DFT results

formula  space group  system  functional  remark  result
Al1 As1 Ga3 N1 P2  Pm  -  PET-OMAD-S (machine-learned potential)  -  bulk modulus 88 GPa
Ba3CaMg  Cmcm  neutral Ca-on-Ba antisite (4-fold site), 30-atom cell, from the pure elements  SOGGA  doubtful: it includes the strain energy of another functional's geometry  formation energy 0.18 eV
Mo2 S8 Sn1 V1  P3m1  -  hybrid DFT (HSE06)  -  density of states within about 0.4 eV of the Fermi level 0.064 states/eV per atom; spin polarisation near the Fermi level 28.45 %; largest spin moment on one atom 1.172 μB
Al2 Co1 O8 Te1  Cmmm  -  DFT-PBEsol  -  formation energy -1.87 eV/atom
As3 Sc8 Si1 Te4  R-3m  neutral Si antisite on the Te site (site 2 of 2), 32-atom cell, chemical potentials of the pure elements  hybrid DFT (HSE06)  doubtful: it includes the strain energy of another functional's geometry  formation energy 1.48 eV
Ca1 Na2 O4 Zn2  C2/m  neutral Zn interstitial, 27 atoms/cell  HISS  -  computed widest gap near the Fermi level 2.750 eV; computed gap between filled and empty levels 2.750 eV
Nb5Ru  P4/mmm  neutral Ru vacancy, 24-atom cell, Nb-rich  DFT (r2SCAN)  -  formation energy 2.20 eV
Bi1 Mn1 O4  -  (110) slab, ~8 Å thick, indexed on the ordered crystal's axes  DFT-PBEsol  -  computed band gap 0.00 eV
Ca2 Cl5 Rb1  Immm  -  hybrid DFT (HSE06)  -  formation energy -2.44 eV/atom
ordered In0.2Al0.8Sb  I-4m2  neutral Al interstitial, 30-atom cell, chemical potentials of the pure elements  vdW-DF-C09  doubtful: it includes the strain energy of another functional's geometry  formation energy 2.21 eV
B2 Fe2 Gd1  I4/mmm  (100) facet, 7.2 Å thick  DFT-PBEsol  -  density of states within about 0.2 eV of the Fermi level 0.681 states/eV per atom; spin polarisation near the Fermi level -32.48 %; largest spin moment on one atom 6.937 μB
Hf3Zr2SSe9  Cm  sheet, 1 layer  rVV10  -  cleavage energy 0.39 J/m2
ordered Cd0.5Zn0.5SiP2  I-4  Hg-on-Zn substitution, substitution level 1/5  DFT (r2SCAN)  -  lattice constant a 5.554 Å; lattice constant c 10.52 Å; mean distance from the doped site to its 4 nearest neighbours 2.542 Å; change in volume per atom 1.118 %
I1 O6 Pb1 Sc1  P312  neutral interstitial Cu, 27 atoms/cell  SOGGA  -  computed widest gap near the Fermi level 0.951 eV; computed gap between filled and empty levels 0.000 eV
Ag2 Ba1 Ca1 F2 Se1 Te1  Imm2  -  hybrid DFT (HSE06)  -  energy of mixing from Ba2Ag2SeTeF2 and Ca2Ag2SeTeF2 in the P4mm structure 12.74 meV/atom
K2NaUCl6  Fm-3m  -  OFR2  doubtful  hole mass (harmonic mean over directions) 8.942 m_e